elementary step RuO4* → RuO3* + O* on NH-covered Ru(0001) with 5.9 preadsorbed NH per nm², periodic surface cell of 1.02 square nanometres
functional: harmonic transition-state theory on optB88-vdW//rev-vdW-DF2
remark: the same calculation in rev-vdW-DF2 missed its lab check on clean surfaces' barriers; an adsorbed state may be short-lived; may be too fast, as any rise to the separated fragments isn't counted
log10 kf(200 °C) in s⁻¹: 12.4
log10 kf(300 °C) in s⁻¹: 12.5
log10 kf(400 °C) in s⁻¹: 12.5

splitting of chemisorbed MoOBr into adsorbed MoO and a bromine adatom on Si-terminated Mo3Si(110)
functional: harmonic transition-state theory on r2SCAN+rVV10//rev-vdW-DF2
remark: the same calculation in rev-vdW-DF2 missed its lab check on barriers
log10 kf(200 °C) in s⁻¹: 4.1
log10 kf(300 °C) in s⁻¹: 5.5
log10 kf(400 °C) in s⁻¹: 6.5
log10 of the reverse rate constant in s⁻¹ at 300 °C, per site at unit coverages: 11.6

decomposition of surface-bound CHCHC to surface-bound CCHC and hydrogen adatom on Co(0001)
functional: harmonic transition-state theory on rev-vdW-DF2
remark: this method missed its lab check on barriers
log10 kf(200 °C) in s⁻¹: 7.7
log10 kf(300 °C) in s⁻¹: 8.6
log10 kf(400 °C) in s⁻¹: 9.3
log10 of the reverse rate constant in s⁻¹ at 300 °C, per site at unit coverages: 8.8

bond scission in SiHN(C(CH3)(NCH(CH3)2))(CH(CH3)2)* giving iPr-amd* + SiH* on CoSi(100) with mixed Co/Si termination, iPr-amd: N,N'-diisopropylacetamidinate
functional: harmonic transition-state theory on RPBE//rev-vdW-DF2
log10 kf(200 °C) in s⁻¹: 11.9
log10 kf(300 °C) in s⁻¹: 12.0
log10 kf(400 °C) in s⁻¹: 12.2
log10 of the reverse rate constant in s⁻¹ at 300 °C, per site at unit coverages: 7.2